compound; symmetry; measured; method; high-frequency dielectric constant ε_∞ (r2SCAN)
Rb3Ca2F7 (rubidium calcium fluoride); I4/mmm, #139; -; DFT-r2SCAN; 2.06
pseudobrookite-type aluminium titanate; -; -; DFT-r2SCAN; 3.83
W4(N2H)(N3)23; P1, #1; -; DFT-r2SCAN; 3.36
scheelite-type lead(II) tungstate; -; electronic permittivity = 4.3 (single crystal, in the basal plane, 293 K, infrared reflectivity oscillator fit); DFT-r2SCAN; 4.57
HgAl2F6 (mercury aluminum fluoride); Fd-3m, #227; -; DFT-r2SCAN; 2.59
thallium(I) orthophosphate; P63, #173; -; DFT-r2SCAN; 4.68
Sn3Se2S; Pnma, #62; -; DFT-r2SCAN; 14.16
OsTeS; P213, #198; -; DFT-r2SCAN; 15.25
Ca2C3 (calcium carbide); C2/m, #12; -; DFT-r2SCAN; 6.95
LiCuMgSe2; P3m1; -; DFT-r2SCAN; 6.81
NaGaTe2 (sodium gallium telluride); I4/mcm, #140; -; DFT-r2SCAN; 8.35
KBeVO4 (potassium beryllium vanadium oxide); I-4, #82; -; DFT-r2SCAN; 2.97